Simulation summary

Calculations on Mo thermal ALD on Mo(321) with MoOCl4 as the precursor and B2H6 as the co-reactant (doses: 10 Pa for 2 s then 100 Pa for 10 s, with 5 s purges) with a mean-field microkinetic model on rev-vdW-DF2 (worse than guessing on published processes) (remark: this model missed its lab check; every site acts as a step edge in the model; saturation is unsure, as dense layers rebuild the surface; no growth of Mo, with solid B favoured; that may be false, as this functional puts deposition too far uphill) yield a net Mo growth per cycle (300 °C) of 0.00 atoms/nm² and a net Mo growth per cycle (400 °C) of 0.00 atoms/nm².